Computed values

## α-quartz silica, N_O, 16.7% N-doped
PBE results
total spin magnetic moment of the cell: 1 Bohr magnetons
highest spin moment of any atom: 0.714 Bohr magnetons

## Ca4Bi2O (I4/mmm), (100) surface, 11.8 Å film
LDA results
calculated band gap: 0.0 eV

## S2Sb2SnTe2(10-11) surface (R-3m), 3.5-Å-thick slab
PBEsol results
density of states within about 0.2 eV of the Fermi energy: 0.395 states/eV per atom

## BC15, 2D slab, dopants on mutually distant sites
PBEsol results
lattice parameter a: 9.928 Å
height difference Δz between the highest and lowest atoms: 0.000 Å
minimum B–B separation: 3.812 Å

## tantalum vanadium carbide (TaVC2) (P4/mmm), (110) slab, 6.5-Å-thick slab
r2SCAN results
density of states within about 0.2 eV of the Fermi energy: 0.603 states/eV per atom

## manganese zinc sulfide (MnZnS2) (P3m1), (11-20) slab, 3.8-Å-thick slab
LDA results
remark: not the ground state
highest spin moment of any atom: 4.721 Bohr magnetons

## 2H-vanadium disulfide
PBE+D3(BJ) results
lattice parameter a: 3.143 Å
lattice parameter c: 11.58 Å
mass per unit volume: 3.858 g cm⁻³
mean nearest-neighbour distance: 2.345 Å
mean spacing of neighbouring layers: 5.788 Å

## platinum diarsenide(10-11) surface (P-3m1), 10.5-Å-thick slab
PBE results
E_vac − E_F: 4.6 eV

## barium zirconium lead oxide (Ba2ZrPbO6) (P4/mmm)
MACE-MPA-0 (machine-learned potential) results
volume per atom: 16 Å³ per atom

## tungsten aluminum nitride (WAlN2) (P3m1)
PBE results
lattice parameter a: 2.999 Å
lattice parameter c: 5.805 Å
mass per unit volume: 8.774 g cm⁻³
mean nearest-neighbour distance: 1.910 Å
smallest interatomic separation: 1.855 Å

## Li-Pd-Ag-Al compound LiPd4AgAl2 (R-3m), Cd_Al, 12.5% Cd-doped
PBEsol results
density of states within about 0.4 eV of the Fermi energy: 0.350 states/eV per atom

## LaPd2Ge2 (I4/mmm), (100) surface, 4.4 Å film
r2SCAN results
remark: doubtful: it includes the strain energy of another functional's geometry
specific surface energy: 1.2 J/m^2

## Ru-Ni-Al compound RuNiAl2 (P4/mmm), (110) slab, 4.2-Å-thick slab
r2SCAN results
E_vac − E_F: 4.8 eV

## GeSSnTe (R3m)
mBJ results
calculated widest DOS gap near the Fermi level E_F: 0.611 eV
calculated ε(lowest unoccupied) − ε(highest occupied): 0.611 eV

## magnesium cadmium selenide (Mg4CdSe5) (R3m), (11-20) slab, 6.4-Å-thick slab
LAK results
E_vac − E_VBM: 6.2 eV

## S-phase Al2CuMg
PBE+D4 results
density of states within about 0.2 eV of the Fermi energy: 0.273 states/eV per atom

## Cd2V2O7 (C2/m), (110) surface, 16.6 Å film
PBE results
mean nearest-neighbour distance: 1.817 Å
slab thickness d between the centres of the outermost atoms: 15.62 Å
smallest interatomic separation: 1.702 Å

## In3Sb2P (I-4m2)
PET-OMat-S (machine-learned potential) results
Debye characteristic temperature from elastic data: 213.9 K

## L12 FeNi3(111) surface (Pm-3m), 8.0-Å-thick slab
WC results
remark: doubtful
DOS spin polarization near E_F: -65.62 %

## NaBiSn2O6 (R3), In substituting for Sn (site 2 of 2), 1 in 6
PBEsol results
total spin magnetic moment of the cell: 0.932 Bohr magnetons
highest spin moment of any atom: 0.153 Bohr magnetons

## Ti-W-Sn compound TiWSn4 (Fdd2)
PBEsol results
heat of formation: -0.1 eV atom⁻¹

## silver selenide (AgSe) (F-43m), (110) slab, 14.8-Å-thick slab
PBE results
specific surface energy: 0.2 J/m^2

## GeInO7SiY (P1)
LDA results
electron band mass: 0.40 m0

## AlAs3Ga2In2P2 (Cm)
LDA results
remark: doubtful: it includes the strain energy of another functional's geometry
heat of formation: -0.3 eV atom⁻¹